First-principles data

With B2GP-PLYP-D3(BJ)//ωB97X-D3(BJ), we obtain for the gas-phase dissociative ionization e⁻ + Te(NMe2)(OH) → Te(OH)⁺ + NMe2 + 2 e⁻ (remark: not checked against measurements) a reaction threshold energy from thermochemistry at 0 K of 10.54 eV.

With B2GP-PLYP-D3(BJ)//ωB97X-D3(BJ), we obtain for gas-phase negative ion formation via e⁻ + InHF → InF⁻ + H (remark: not checked against measurements) a reaction threshold energy from thermochemistry at 0 K of 0.39 eV.

With PBE0-D3(BJ)//ωB97X-D3(BJ), we obtain for the gas-phase dissociative electron attachment e⁻ + ZnMe2(NHMe2) → ZnMe(NHMe2) + CH3⁻ (remark: not checked against measurements) a reaction threshold energy from thermochemistry at 0 K of 3.13 eV.

With B2GP-PLYP-D3(BJ)//ωB97X-D3(BJ), we obtain for the electron-induced gas-phase heterolytic cleavage of TiCl3(OCH2CF3) to TiCl3⁻ and OCH2CF3⁺ with rearrangement of the cation (remark: not checked against measurements) a reaction threshold energy from thermochemistry at 0 K of 10.04 eV.

Calculations on the reaction Ta(O)H(g) + e⁻ → TaH⁺(g) + O(g) + 2e⁻ with r2SCAN-D4//ωB97X-D3(BJ) (remark: not checked against measurements; a ground state's spin is unsure) yield a reaction threshold energy from thermochemistry at 0 K of 15.50 eV.

With B2GP-PLYP-D3(BJ)//ωB97X-D3(BJ), we obtain for the gas-phase ion-pair formation e⁻ + TeI3 → TeI2⁺ + I⁻ + e⁻ (remark: not checked against measurements) a reaction threshold energy from thermochemistry at 0 K of 5.85 eV.

Calculations on the electron-induced heterolytic cleavage SiH(OH) → Si(OH)⁺ + H⁻ in the gas phase with ωB97M-V//ωB97X-D3(BJ) (remark: not checked against measurements) yield a reaction threshold energy from thermochemistry at 0 K of 8.83 eV.

With ωB97M-V//ωB97X-D3(BJ), we obtain for the gas-phase DEA pathway from CF3CH2CF3 to the fragment anion CF3⁻ and its neutral counterpart CF3CH2 (parent molecule: 1,1,1,3,3,3-hexafluoropropane) (remark: not checked against measurements) a reaction threshold energy from thermochemistry at 0 K of 2.40 eV.

Calculations on the gas-phase dissociative ionization e⁻ + SiF2(NMe2) → SiF2 + NMe2⁺ + 2 e⁻ with PBE0-D3(BJ)//ωB97X-D3(BJ) (remark: not checked against measurements; a ground state's spin is unsure; the ion is taken intact, though it has a lower isomer) yield a reaction threshold energy from thermochemistry at 0 K of 10.80 eV.

With PBE0-D3(BJ)//ωB97X-D3(BJ), we obtain for the gas-phase dissociative electron attachment e⁻ + ZrEtCl3 → ZrEtCl2⁻ (rearranged) + Cl (remark: not checked against measurements; a ground state's spin is unsure) a reaction threshold energy from thermochemistry at 0 K of 4.14 eV.

Calculations on the reaction RuF2(CO)2(g) + e⁻ → RuF(CO)2(g) + F⁻(g) with B2GP-PLYP-D3(BJ)//ωB97X-D3(BJ) (remark: not checked against measurements; a ground state's spin is unsure) yield a reaction threshold energy from thermochemistry at 0 K of -0.18 eV.

With PBE0-D3(BJ)//ωB97X-D3(BJ), we obtain for electron-impact ion-pair formation from gas-phase Pt(OH) giving Pt⁺ + OH⁻ (remark: not checked against measurements) a reaction threshold energy from thermochemistry at 0 K of 10.37 eV.

Calculations on the gas-phase dissociative ionization e⁻ + MoCl3(NEt2) → MoCl2(NEt2) + Cl⁺ + 2 e⁻ with r2SCAN-D4//ωB97X-D3(BJ) (remark: not checked against measurements) yield a reaction threshold energy from thermochemistry at 0 K of 16.64 eV.

With r2SCAN-D4//ωB97X-D3(BJ), we obtain for the gas-phase dissociative ionization e⁻ + Al2Me6 → AlMe3⁺ + AlMe3 + 2 e⁻ (remark: not checked against measurements) a reaction threshold energy from thermochemistry at 0 K of 9.63 eV.

With PBE0-D3(BJ)//ωB97X-D3(BJ), we obtain for the gas-phase ion-pair formation e⁻ + BCl(OtBu) → BCl⁻ + OtBu⁺ (rearranged) + e⁻ (remark: not checked against measurements) a reaction threshold energy from thermochemistry at 0 K of 10.18 eV.

With PBE0-D3(BJ)//ωB97X-D3(BJ), we obtain for the gas-phase ion-pair formation e⁻ + InMe2(acac) → InMe2⁺ + acac⁻ + e⁻ (acac: acetylacetonato) (remark: not checked against measurements) a reaction threshold energy from thermochemistry at 0 K of 7.10 eV.

Calculations on the gas-phase dissociative electron attachment e⁻ + GeMe2Et → GeMeEt⁻ + CH3 with PBE0-D3(BJ)//ωB97X-D3(BJ) (remark: not checked against measurements) yield a reaction threshold energy from thermochemistry at 0 K of 1.50 eV.

Calculations on the gas-phase dissociative electron attachment e⁻ + CuCp(PMe3) → CuCp⁻ + PMe3 with PBE0-D3(BJ)//ωB97X-D3(BJ) (remark: not checked against measurements; a structure keeps a stray imaginary mode) yield a reaction threshold energy from thermochemistry at 0 K of 1.43 eV.

With r2SCAN-D4//ωB97X-D3(BJ), we obtain for the TiF3⁺ + OH + 2e⁻ channel in electron ionization of gas-phase TiF3(OH) (remark: not checked against measurements) a reaction threshold energy from thermochemistry at 0 K of 13.81 eV.

With CCSD(T)//ωB97X-D3(BJ), we obtain for the gas-phase dissociative ionization e⁻ + BCl2(OH) → BCl2 + OH⁺ + 2 e⁻ (remark: not checked against measurements) a reaction threshold energy from thermochemistry at 0 K of 19.22 eV.

With PBE0-D3(BJ)//ωB97X-D3(BJ), we obtain for the gas-phase ion-pair formation e⁻ + SnCl2(NCMe) → SnCl(NCMe)⁺ + Cl⁻ + e⁻ (NCMe: acetonitrile) (remark: not checked against measurements) a reaction threshold energy from thermochemistry at 0 K of 6.43 eV.

Calculations on the gas-phase ion-pair formation e⁻ + MoO2Cl2(SMe2) → MoO2Cl(SMe2)⁺ + Cl⁻ + e⁻ with PBE0-D3(BJ)//ωB97X-D3(BJ) (remark: not checked against measurements) yield a reaction threshold energy from thermochemistry at 0 K of 7.05 eV.

With ωB97M-V//ωB97X-D3(BJ), we obtain for electron-impact ion-pair formation from gas-phase Sn(SiH3) giving Sn⁺ + SiH3⁻ (remark: not checked against measurements) a reaction threshold energy from thermochemistry at 0 K of 7.77 eV.

Calculations on the gas-phase dissociative electron attachment e⁻ + i-Si4H10 → Si(SiH3)3 + H⁻ with CCSD(T)//ωB97X-D3(BJ) (remark: not checked against measurements) yield a reaction threshold energy from thermochemistry at 0 K of 2.85 eV.